Simulation summary

Calculations on Ga vacancy in CuZnGaSe3 (space group Cm) with DFT-HSE06 (remark: further charges may be stable) yield an E(2−/3−) - E_VBM of 1.01 eV and an E_CBM - E(2−/3−) of 0.19 eV.
With DFT-HSE06, we obtain for a hydrogen-site vacancy (V_{H}) in H1 Hg1 N1 O4 (space group P2_1/c, #14) an E(1+/0) - E_VBM of 1.34 eV, a donor ionization energy (1+/0) of 2.44 eV, an acceptor ionization energy (0/1−) of 1.47 eV and an E_CBM - E(0/1−) of 2.31 eV.